Calculated properties

wurtzite InN (P63mc), -0.8% biaxial strain in the (0001) plane by PBEsol on HSE06 bands + SOC (remark: doubtful) => hole mobility μ⊥ at 300 K (perpendicular to the strain plane) 46.48 cm2/V·s [lab value: unstrained InN (wurtzite, P63mc): hole mobility 30 cm²/(V s) (300 K)]